formula, space group, functional, remark, K0 [GPa]
monoclinic SnGeS2Se2, C2/m, PET-MAD-S 1.6+D3(BJ) (machine-learned potential), -, 38
Zn2CdMn3Te6, P312, SevenNet-l3i5 (machine-learned potential), not the ground state, 46
RuCoGeSi, P21, MACE-MPA-0 (machine-learned potential), -, 188
rhombohedral Al4P3As, R3m, GGA-PBE, -, 79
rhombohedral In4GaAs5, R3m, SevenNet-l3i5 (machine-learned potential), -, 50
triclinic In4AsPO10, P1, GGA-PBE, -, 77
MgMn6Al2GaAs3, P-6m2, PET-OMat-S (machine-learned potential), -, 112
monoclinic In2Ga3AlSb3As3, Cm, MACE-MPA-0+D3(BJ) (machine-learned potential), -, 56
monoclinic Sc2AlGaN4, Cm, GGA-PBE, -, 198
monoclinic Mo3Al3Si2Ge, C2, PET-OMat-S (machine-learned potential), -, 166
Pd3Pt2NiSi2Ge, Pm, MACE-MPA-0 (machine-learned potential), -, 174
monoclinic GeSiP2, Cm, PET-MAD-S 1.6 (machine-learned potential), -, 89
LiAgBiNbO6, R3, MACE-MPA-0 (machine-learned potential), -, 96
orthorhombic CdCuGeO4, Pmc2_1, MACE-MPA-0 (machine-learned potential), -, 106
orthorhombic In2GaAsSb2, Imm2, GGA-PBE, -, 42
monoclinic Cd4Zn2Se3Te3, Cm, PET-MAD-S 1.6 (machine-learned potential), -, 45